Computed values

At the r²SCAN-D4/SMD//B3LYP-D4 with no outer waters and a literature proton hydration energy level, the aqueous equilibrium [GeCl3(OH)2]⁻ + H2O ⇌ [GeCl3(OH)3]²⁻ + H⁺ (remark: the same calculation in ωB97M-V/SMD missed its lab check; the method's mean absolute error on like measurements is 4.0 log units) shows a negative base-10 logarithm of the acid dissociation constant at 25 °C of 12.1.
According to r²SCAN-D4/SMD//B3LYP-D4 with no outer waters and a literature proton hydration energy, the aqueous equilibrium [Ge(C6H4O2)(OH)2(H2O)] ⇌ [Ge(C6H4O2)(OH)3]⁻ + H⁺ (ligand, in any protonation state: catecholate) (remark: the same calculation in ωB97M-V/SMD missed its lab check; the method's mean absolute error on like measurements is 4.0 log units) has a negative base-10 logarithm of the acid dissociation constant at 25 °C of 0.7.
According to ωB97M-V/C-PCM//B3LYP-D4 with no outer waters and a literature proton hydration energy, the proton dissociation step [Sn(C₃H₄N₂)(H₂O)₃]^2+ <=> [Sn(C₃H₄N₂)(OH)(H₂O)₂]^+ + H^+ in water (ligand, in any protonation state: pyrazole) (remark: the same calculation in ωB97M-V/SMD missed its lab check) has a negative base-10 logarithm of the acid dissociation constant at 25 °C of -7.9.
According to ωB97M-V/SMD//B3LYP-D4 with 12 explicit outer waters, the reaction [NbOF(OH)₃(H₂O)]⁻(aq) ⇌ [NbOF(OH)₄]²⁻(aq) + H⁺(aq) (remark: this method missed its lab check; the method's mean absolute error on like measurements is 1.6 log units) has a negative base-10 logarithm of the acid dissociation constant at 25 °C of 7.4 and a ΔrG⦵(25 °C) of 42.3 kJ mol⁻¹.
At the r²SCAN-D4/SMD//B3LYP-D4 with no outer waters and a literature proton hydration energy level, the aqueous equilibrium [Zn(OH)3(H2O)]⁻ ⇌ [Zn(OH)4]²⁻ + H⁺ (remark: the same calculation in ωB97M-V/SMD missed its lab check; the method's mean absolute error on like measurements is 4.0 log units) shows a negative base-10 logarithm of the acid dissociation constant at 25 °C of 16.6.
According to ωB97M-V/C-PCM//B3LYP-D4 with no outer waters and a literature proton hydration energy, the proton dissociation step [MnF(H₂O)₅]^2+ <=> [MnF(OH)(H₂O)₄]^+ + H^+ in water (remark: the same calculation in ωB97M-V/SMD missed its lab check) has a negative base-10 logarithm of the acid dissociation constant at 25 °C of -12.3.
At the ωB97M-V/SMD//B3LYP-D4 with no outer waters and a literature proton hydration energy level, the formation of the [Ru(HO₂)(OH)₄(H₂O)]⁻ anion by H⁺ release from aqueous [Ru(HO₂)(OH)₃(H₂O)₂] (ligand, in any protonation state: peroxide) (remark: this method missed its lab check; the method's mean absolute error on like measurements is 4.1 log units) shows a negative base-10 logarithm of the acid dissociation constant at 25 °C of 5.5 and a ΔrG⦵(25 °C) of 31.2 kJ mol⁻¹.
At the ωB97M-V/SMD//B3LYP-D4 with 12 explicit outer waters plus a DLPNO-CCSD(T) correction found without them level, the aqueous-phase conversion of [Al(C₆H₄O₂)(H₂O)₄]⁺ to [Al(C₆H₄O₂)(OH)(H₂O)₃] with release of H⁺ (ligand, in any protonation state: catecholate) (remark: the same calculation in ωB97M-V/SMD missed its lab check; the method's mean absolute error on like measurements is 1.9 log units) shows a negative base-10 logarithm of the acid dissociation constant at 25 °C of 5.3.
At the PBE0-D3(BJ)/SMD//B3LYP-D4 with 12 explicit outer waters level, the dissociation NH₂OH ⇌ NH₂O⁻ + H⁺ in water (ligand, in any protonation state: hydroxylamine) (remark: the method's mean absolute error on like measurements is 1.6 log units) shows a negative base-10 logarithm of the acid dissociation constant at 25 °C of 9.9.
At the PBE0-D3(BJ)/SMD//B3LYP-D4 with no outer waters and a literature proton hydration energy level, the acid ionization reaction C₄H₃O₄⁻(aq) ⇌ H⁺(aq) + C₄H₂O₄²⁻(aq) (ligand, in any protonation state: maleate) (remark: the same calculation in ωB97M-V/SMD missed its lab check; the method's mean absolute error on like measurements is 3.8 log units) shows a negative base-10 logarithm of the acid dissociation constant at 25 °C of 9.3.
At the ωB97M-V/SMD//B3LYP-D4 with 12 explicit outer waters level, the proton dissociation step [Ru(NH₂OH)₂(H₂O)₄]^3+ <=> [Ru(NH₂OH)₂(OH)(H₂O)₃]^2+ + H^+ in water (ligand, in any protonation state: hydroxylamine) (remark: this method missed its lab check; the method's mean absolute error on like measurements is 1.6 log units) shows a negative base-10 logarithm of the acid dissociation constant at 25 °C of 2.0 and a ΔrG⦵(25 °C) of 11.6 kJ mol⁻¹.
According to ωB97M-V/C-PCM//B3LYP-D4 with no outer waters and a literature proton hydration energy, the formation of the [GeCl₂(OH)₃]⁻ anion by H⁺ release from aqueous [GeCl₂(OH)₂(H₂O)] (remark: the same calculation in ωB97M-V/SMD missed its lab check) has a negative base-10 logarithm of the acid dissociation constant at 25 °C of -5.9.
According to ωB97M-V/C-PCM//B3LYP-D4 with no outer waters and a literature proton hydration energy, the reaction [TaF(OH)₅]⁻(aq) ⇌ [TaOF(OH)₄]²⁻(aq) + H⁺(aq) (remark: the same calculation in ωB97M-V/SMD missed its lab check) has a negative base-10 logarithm of the acid dissociation constant at 25 °C of 15.2.
According to ωB97M-V/C-PCM//B3LYP-D4 with no outer waters and a literature proton hydration energy, the aqueous equilibrium HF ⇌ F⁻ + H⁺ (remark: the same calculation in ωB97M-V/SMD missed its lab check) has a negative base-10 logarithm of the acid dissociation constant at 25 °C of 11.6.
According to DLPNO-CCSD(T)/CBS//B3LYP-D4 plus ωB97M-V/SMD solvation with no outer waters and a literature proton hydration energy, the ionization equilibrium [Ge(OH)₄] + H₂O ⇌ H⁺ + [Ge(OH)₅]⁻ in water (remark: the same calculation in ωB97M-V/SMD missed its lab check; the method's mean absolute error on like measurements is 4.4 log units) has a negative base-10 logarithm of the acid dissociation constant at 25 °C of 14.5.
According to ωB97M-V/SMD//B3LYP-D4 with 12 explicit outer waters, H⁺ release from aqueous [Cu(C₂HO₄)(H₂O)₅]⁺ with elimination of H₂O to form dissolved [Cu(C₂O₄)(H₂O)₄] (ligand, in any protonation state: oxalate) (remark: this method missed its lab check; the method's mean absolute error on like measurements is 1.6 log units) has a negative base-10 logarithm of the acid dissociation constant at 25 °C of -4.2 and a ΔrG⦵(25 °C) of -24.2 kJ mol⁻¹.
According to ωB97M-V/C-PCM//B3LYP-D4 with no outer waters and a literature proton hydration energy, the aqueous equilibrium [MnF(H2O)5]⁺ ⇌ [MnF(OH)(H2O)4] + H⁺ (remark: the same calculation in ωB97M-V/SMD missed its lab check) has a negative base-10 logarithm of the acid dissociation constant at 25 °C of 12.2.
According to ωB97M-V/SMD//B3LYP-D4 with 12 explicit outer waters plus a DLPNO-CCSD(T) correction found without them, the acid ionization reaction C₆H₈NO₆⁻(aq) ⇌ H⁺(aq) + C₆H₇NO₆²⁻(aq) (ligand, in any protonation state: nitrilotriacetate) (remark: the method's mean absolute error on like measurements is 1.0 log units) has a negative base-10 logarithm of the acid dissociation constant at 25 °C of 4.1.
At the ωB97M-V/SMD//B3LYP-D4 with no outer waters and a literature proton hydration energy level, the aqueous equilibrium [In(C2HO4)(H2O)6]²⁺ ⇌ [In(C2O4)(H2O)4]⁺ + 2 H2O + H⁺ (ligand, in any protonation state: oxalate) (remark: this method missed its lab check; the method's mean absolute error on like measurements is 4.1 log units) shows a negative base-10 logarithm of the acid dissociation constant at 25 °C of -10.2 and a ΔrG⦵(25 °C) of -58.3 kJ mol⁻¹.
According to r²SCAN-D4/SMD//B3LYP-D4 with no outer waters and a literature proton hydration energy, the formation of the [Ni(C₂H₅O₇P₂)(H₂O)₄]⁻ anion by H⁺ release from aqueous [Ni(C₂H₆O₇P₂)(H₂O)₄] (ligand, in any protonation state: 1-hydroxyethane-1,1-diphosphonate) (remark: the same calculation in ωB97M-V/SMD missed its lab check; the method's mean absolute error on like measurements is 4.0 log units) has a negative base-10 logarithm of the acid dissociation constant at 25 °C of 6.2.
According to r²SCAN-D4/SMD//B3LYP-D4 with no outer waters and a literature proton hydration energy, the aqueous equilibrium [SnF(OH)3(H2O)2] ⇌ [SnF(OH)4(H2O)]⁻ + H⁺ (remark: the same calculation in ωB97M-V/SMD missed its lab check; the method's mean absolute error on like measurements is 4.0 log units) has a negative base-10 logarithm of the acid dissociation constant at 25 °C of 4.9.
At the ωB97M-V/C-PCM//B3LYP-D4 with no outer waters and a literature proton hydration energy level, the dissociation C₃H₇NO₂ ⇌ C₃H₆NO₂⁻ + H⁺ in water (ligand, in any protonation state: β-alaninate) (remark: the same calculation in ωB97M-V/SMD missed its lab check) shows a negative base-10 logarithm of the acid dissociation constant at 25 °C of 11.3.
At the LC-ωPBE-D3(BJ)/SMD//B3LYP-D4 with no outer waters and a literature proton hydration energy level, the deprotonation of [NbO(H₂PO₄)(OH)₂(H₂O)₂] in water to give [NbO(HPO₄)(OH)₂(H₂O)]⁻, H₂O and H⁺ (ligand, in any protonation state: phosphate) (remark: the same calculation in ωB97M-V/SMD missed its lab check; the method's mean absolute error on like measurements is 4.1 log units) shows a negative base-10 logarithm of the acid dissociation constant at 25 °C of 0.9.
At the r²SCAN-D4/SMD//B3LYP-D4 with 12 explicit outer waters level, the proton dissociation step [In(C₂H₃O₂)(H₂O)₅]^2+ <=> [In(C₂H₃O₂)(OH)(H₂O)₄]^+ + H^+ in water (ligand, in any protonation state: acetate) (remark: the same calculation in ωB97M-V/SMD missed its lab check; the method's mean absolute error on like measurements is 2.6 log units) shows a negative base-10 logarithm of the acid dissociation constant at 25 °C of 1.6.